DFT results

Formula; Space group; Case; Method; Remark; Result; observed
B20 PtAl; -; Si at the Pt position (Si_{Pt}), 3.12% Si doping; DFT (r2SCAN); -; DOS within ~0.4 eV of EF 0.148 states/eV per atom; -
Ag3 Al8 Y3; C2/m; Zn at the Al position (Zn_{Al}) (5-fold site), 1 in every 16 substituted; optB88-vdW; doubtful: it includes the strain energy of another functional's geometry; substitution energy E_sub -0.07 eV; -
Al1 Ga4 Sb5(100) slab; I-4; d_slab = 14.5 Å; PET-OMAD-S (machine-learned potential); -; surface energy γ 0.70 J/m²; -
Hg3 S2 Se2 Zn1; Cmm2; neutral antisite Hg on the Zn sublattice (Hg_{Zn}), vs. pure elements, 32 atoms/cell; hybrid DFT (HSE06); doubtful: it includes the strain energy of another functional's geometry; defect formation energy 1.27 eV; -
As1 Cu3 S4; P-43m; Pd at the As position (Pd_{As}), 1 in every 4 substituted; TM; doubtful: it includes the strain energy of another functional's geometry; substitution energy E_sub 0.39 eV; -
Y3AgCu2; P4/mmm; (110) surface, 4.9 Å film; DFT (r2SCAN); -; electron work function 3.20 eV; -
NaAg2InCl6; R3; Cd substituting for In, 14.3% Cd; r2SCAN+D3(BJ); -; "total magnetization of the cell 1 μ_B; largest single-site spin moment (m_max) 0.108 μ_B"; -
Ba2 Cu2 S1 Se2; C2/m; neutral missing Se atom (v_{Se}), vs. pure elements, 28 atoms/cell; hybrid DFT (HSE06); -; defect formation energy 3.77 eV; -
Hf1 S8 Sn2 Zr1; I-4m2; neutral antisite Hf on the Sn sublattice (Hf_{Sn}) (site 1 of 2), vs. pure elements, 24 atoms/cell; rev-vdW-DF2; doubtful: it includes the strain energy of another functional's geometry; defect formation energy -2.57 eV; -
BaRh2GaAs; I4mm; (100) surface, 4.2 Å film; r2SCAN+SOC; doubtful: it includes the strain energy of another functional's geometry; surface energy γ 1.16 J/m²; -
Be2Zn2CdSSe4; Imm2; -; PET-OMat-S (machine-learned potential); -; atomic volume 21.4 Å³/atom; -
In2 O5 Zn2; R3m; P at the O position (P_{O}) (site 5 of 5), 1 in every 20 substituted; hybrid DFT (HSE06); -; "total magnetization of the cell 1 μ_B; largest single-site spin moment (m_max) 0.310 μ_B"; -
F3 Na1(11-20) slab; R-3m; d_slab = 7.4 Å; HSE12; -; ionization potential 9.76 eV; -
Nb1 Pd1 Zn2; -; (110) slab, ~8 Å thick, indexed on the ordered crystal's axes; DFT (r2SCAN); -; DOS within ~0.2 eV of EF 0.624 states/eV per atom; -
Cu4Zn5; I4/mmm; (100) surface, 7.9 Å film; DFT (r2SCAN); -; electron work function 4.10 eV; -
In1 S2 Sb3 Te4; P1; -; PBEsol+D3(BJ); -; calculated HOMO-LUMO gap 0.084 eV; -
Ge7 Ti4 Zn1; I-4m2; Si at the Ge position (Si_{Ge}) (site 3 of 5), 3.57% Si doping; DFT (r2SCAN); -; "lattice parameter along the a axis 3.652 Å; c-axis lattice parameter 28.47 Å; average bond length at the dopant site (8 nearest neighbors) 2.639 Å; volumetric strain based on volume per atom -0.354 %"; -
C1 Ru3 Zr1; Pm-3m; -; r2SCAN+D3(BJ); -; DOS within ~0.4 eV of EF 0.308 states/eV per atom; -
ilmenite cadmium metastannate; -; Er at the Cd position (Er_{Cd}), 1 in every 8 substituted; DD-PBE0; doubtful; "calculated maximum bandgap in the neighbourhood of the Fermi energy 2.643 eV; total magnetization of the cell 3 μ_B; largest single-site spin moment (m_max) 2.964 μ_B"; undoped CdSnO3 (ilmenite, R-3): band gap 3.07 eV
Ga3 In3 P2 Sb4; Cm; Si at the In position (Si_{In}) (site 3 of 3), 1 in every 9 substituted; HISS; -; DOS within ~0.4 eV of EF 0.104 states/eV per atom; -
Al3 Ni2 Sc1; P63/mmc; Cu at the Ni position (Cu_{Ni}), 1 in every 16 substituted; MACE-MPA-0 (machine-learned potential); -; substitution energy E_sub 0.67 eV; -
Cd2 Pb4 Se5 Te1; P-3m1; neutral missing Cd atom (v_{Cd}), vs. pure elements, 36 atoms/cell; DFT-PBEsol; doubtful; defect formation energy 1.77 eV; -
Br2 Cl4 Cs2 Sn1; I4/mmm; -; hybrid DFT (HSE06); -; calculated HOMO-LUMO gap 3.284 eV; -
tungsten(IV) chloride; C2/m; neutral missing W atom (v_{W}), 40-atom simulation cell; B3LYP; -; "total magnetization of the cell 0.000 μ_B; largest single-site spin moment (m_max) 0.466 μ_B"; -
MgNbZn2; P4/mmm; (110) surface, 4.1 Å film; DFT-PBEsol; doubtful; DOS within ~0.2 eV of EF 0.696 states/eV per atom; -
BaZn2Al; R-3m; -; SevenNet-l3i5 (machine-learned potential); -; bulk modulus B 35 GPa; -
Bi1 Sc1 Te3; R3m; 2D sheet, N = 2 layers; r2SCAN+D3(BJ); doubtful; ionization potential 5.45 eV; -
Ta2Nb4As3P3; C2; neutral As-on-Nb antisite (site 3 of 3), 36-atom cell, from the pure elements; DFT (r2SCAN); -; defect formation energy 4.88 eV; -
Ag2 Cd1 S3 Si1 Te1; Cm; Br at the Te position (Br_{Te}), 1 in every 4 substituted; r2SCANh; -; "calculated maximum bandgap in the neighbourhood of the Fermi energy 1.088 eV; calculated HOMO-LUMO gap 0.000 eV"; -
magnesium orthovanadate; R-3m; -; HLE17; -; optical transition energy (median) 6.280 eV; -
Al1 Si1 Y1; -; (110) slab, slab thickness of about 7 Å, indexed in the ordered cell, Al atoms nearest the surface replaced with Ga; DFT-PBEsol; -; "⟨dNN⟩ 2.590 Å; vertical height h between the lowest and highest atoms 5.735 Å; substituent–host NN distance in the slab 2.444 Å"; -
CaYAgAl; F-43m; (110) surface, 10.2 Å film; DFT (r2SCAN); -; "⟨dNN⟩ 3.001 Å; slab thickness d between the centres of the outermost atoms 8.417 Å; shortest interatomic distance d_min 2.927 Å"; -